Fe2CuZn (Cmm2)
functional: r²SCAN
shear modulus of elasticity: 55.6 GPa
Young's modulus E: 148 GPa
Poisson's ratio ν: 0.33
density: 8.20 g/cm^3
bulk modulus: 148 GPa
universal anisotropy index A^U: 4.9

Ga3NiCa3Ge2 (P-62m)
functional: r²SCAN
shear modulus of elasticity: 47.6 GPa
Young's modulus E: 115 GPa
Poisson's ratio ν: 0.21
density: 5.01 g/cm^3
bulk modulus: 66.4 GPa
universal anisotropy index A^U: 0.29

Pd2Sr3 (R-3)
functional: r²SCAN
Pd 4d electron count per atom (filled states): 9.7
occupied Pd 4d band center relative to the Fermi level: -2.63 eV

rock-salt RbH (Fm-3m)
functional: r²SCAN+rVV10
bulk-to-shear modulus ratio: 1.43
compressional wave velocity: 3.01 km/s
sound velocity v_T (shear mode): 1.81 km/s
average elastic wave velocity v_m: 2.00 km/s
Debye temperature θ_D: 201 K
κ_min: 0.42 W/(m K)

RbCs4Cl5 (Immm)
functional: HSE06
calculated E_g: 6.24 eV

Y3PdAl2 (P4/mmm)
functional: r²SCAN
interband ε_2 at 3 eV: 13
interband ε_2 at 5 eV: 6.8

Zn2AuAg (Fm-3m)
functional: r²SCAN
real part of the dielectric function at 633 nm: -14
ε″(633 nm): 2.0

GaCaTlO4 (Cmcm)
functional: r²SCAN
Ga 4p electron count per atom (filled states): 0.8
occupied Ga 4p band center relative to the valence band maximum: -2.89 eV
O 2p electron count per atom (filled states): 5.0
occupied O 2p band center relative to the valence band maximum: -1.71 eV